Calculated properties

The C_{O}-Mg_{Hf} complex in ferroelectric orthorhombic HfO2 (charge +1, spin 1/2, on the O site with 3 Hf at a mean 2.10 Å, about C1 symmetry, nucleus: O with 4 Hf at 2.09 to 2.29 Å, 2.59 Å from the atom with the most spin) was studied in r2SCAN on HSE06 geometries (remark: the electron may be partly the host's own; in a test radical the isotropic part was over 25% off the all-electron value), where its Fermi contact hyperfine coupling a_iso of ¹⁷O equals -11.4 MHz and its uniaxial hyperfine constant b of the oxygen-17 nucleus (A∥ = a + 2b) equals -3.54 MHz.